Calculated properties

Calculations on Bi1 Pd6 Ta1 (space group P4/mmm) with PBEsol yield a density of states within about 0.2 eV of the Fermi level of 0.641 states/eV per atom, a shear modulus (Hill average) of 51.97 GPa, a Young's modulus (Hill average) of 142.0 GPa, an elastic constant C11 of 247.8 GPa, an elastic constant C12 of 153.9 GPa and an elastic constant C13 of 140.6 GPa. Calculations on In3Al2N2P3 (space group R3m) (-3% biaxial strain in the (0001) plane) with PET-MAD-S 1.6 (machine-learned potential) yield an energy relative to the unstrained cell of 22.13 meV/atom and a mean in-plane stress, positive in tension of -6.300 GPa. Calculations on Mn2 O6 Sn1 Zn1 (space group R3) (no spin) with r2SCAN yield an energy relative to the ferromagnetic start of 2122 meV per Mn atom. With LDA, we obtain for Au1 Rh1 Sc1 Sn1 (space group I4̄m2) a calculated band gap of 0.00 eV. Calculations on Cu2 Ga5 Ti1 (space group I4/mmm) (+0.5% biaxial strain in the (001) plane) with r2SCAN yield a volume of 14.4 Å³/atom. With LDA, we obtain for HfSi2 (space group P6222) (on the lattice of TiSi2) a density of states within about 0.2 eV of the Fermi level of 0.330 states/eV per atom. Calculations on C7H16F3NO3S (space group P-1) (at 1 GPa) with HSE06+D3 yield a calculated band gap of 8.13 eV. In the lab, Mn3Ga (tetragonal D0_22, I4/mmm) shows a saturation moment per atom of 0.25 μB (approximate value). With revTPSS, we obtain for Mn3Ga (space group Pm-3m) a magnetic moment of 1.33 μB/atom. Calculations on In2AlGaTe4 (space group Cm) with PBEsol yield a calculated band gap of 0.00 eV. With HSE06+D3, we obtain for CH₃N₃O₂Se (space group P1̄) (+1.6% biaxial strain in the (010) plane) a longest distance from C to its first shell of neighbours of 1.089 Å. With r2SCAN, we obtain for Ge2 In4 La3 (space group C2/m) (-3% biaxial strain in the (001) plane) a calculated band gap of 0.00 eV. Calculations on Al2 As6 B1 Ga1 In2 (space group P1) (P1 order with 55% unlike pairs) with PET-OMAD-S+D3(BJ) (machine-learned potential) yield an energy relative to the Cm order with 30% unlike pairs of 0.347 meV/atom. With r²SCAN+D4, we obtain for C2 N2 Se3 (space group Pnma) (at 3 GPa) a calculated smallest direct gap of 2.081 eV. Calculations on Ca1 Ga2 Se2 Te2 (space group Cccm) (+3.6% biaxial strain in the (001) plane, other dimensions held) with HSE06 yield a calculated smallest direct gap of 1.874 eV, a hole mass (harmonic mean over directions) of 0.567 m_e, an energy relative to the unstrained cell of 18.75 meV/atom and a mean in-plane stress, positive in tension of 2.663 GPa. Calculations on Ba1 Rb2 Se4 Si1 (space group I4̄2m) with PBEsol yield a lowest optical phonon at the zone centre (negative if imaginary) of -29.58 cm⁻¹. Calculations on MnCoAl (space group I4mm) with AM05 yield a calculated band gap of 0.00 eV. With AM05, we obtain for Ag1 Cl4 Cu2 (space group P4̄2m) (at 4 GPa) (remark: doubtful: the average over energy may be far from the value at the Fermi level itself, and can even change the other way) a density of states within about 0.2 eV of the Fermi level of 0.980 states/eV per atom. Calculations on Ba4 Bi2 S1 (space group I4/mmm) (at 1.5 GPa) with SG4 yield a volume of 41.1 Å³/atom. Calculations on Ta₂GaC MAX phase (+2% biaxial strain in the (0001) plane, other dimensions held) with r2SCAN yield a mean distance to the nearest neighbour of 2.360 Å, a shortest distance from C to its first shell of neighbours of 2.199 Å and a longest distance from C to its first shell of neighbours of 2.199 Å. Calculations on Bi2 O10 Te3 (space group C2/c) with rMS-RPBEl yield a calculated band gap of 2.93 eV. With PBEsol, we obtain for As2InSe4Cl (space group C2/m) a transverse speed of sound in a polycrystal of 1.820 km/s and an elastic Debye temperature of 209.1 K. Calculations on Cs1 H3 Sr1 (space group Pm3̄m) (-1% uniaxial strain along [001]) with r2SCAN yield a volume of 22.8 Å³/atom. Calculations on Cr1 N6 Ta1 W4 (space group P6̄m2) with r2SCAN yield a volume of 10.3 Å³/atom. Calculations on Co1 Ti6 Zn1 (space group I4/mmm) with PET-OMat-S (machine-learned potential) yield a shear modulus (Hill average) of 47.89 GPa, a Young's modulus (Hill average) of 126.3 GPa, an elastic constant C11 of 163.7 GPa, an elastic constant C12 of 93.68 GPa, an elastic constant C13 of 97.71 GPa and an elastic constant C33 of 141.5 GPa. Calculations on S2 Se4 Ta2 W1 (space group P3m1) with HSE06+D3(BJ) yield a calculated band gap of 0.00 eV. Calculations on Cl3 F1 Mn1 Tl2 (space group Immm) with PBEsol (remark: not the ground state) yield a formation energy of -1.27 eV/atom. Calculations on Ir1 Mn3 (space group Pm3̄m) with PBEsol yield a volume of 11.4 Å³/atom. With PET-OMat-S (machine-learned potential), we obtain for C3 Y4 (space group I4̄3d) a volume of 17.6 Å³/atom. Calculations on Ag3 H7 Hf1 (space group Fmm2) with SevenNet-l3i5 (machine-learned potential) (remark: doubtful: it relaxed to a cell whose proportions differ from the given one's by over 8%) yield a volume of 10.1 Å³/atom. Calculations on Al2 Cu1 Ir1 (space group Cmme) (-1.6% uniaxial strain along [010]) with PBEsol yield a calculated band gap of 0.00 eV. Calculations on Ge2 La1 Ni2 Ti1 (space group P3̄m1) (+3% biaxial strain in the (0001) plane) with PBEsol yield a calculated band gap of 0.00 eV. Calculations on Cu1 Ni2 Sc3 (space group P3̄m1) with MACE-MPA-0 (machine-learned potential) yield an elastic constant C44 of 46.75 GPa, a Poisson's ratio (Hill average) of 0.307, a longitudinal speed of sound in a polycrystal of 5.419 km/s, a transverse speed of sound in a polycrystal of 2.859 km/s and an elastic Debye temperature of 374.1 K.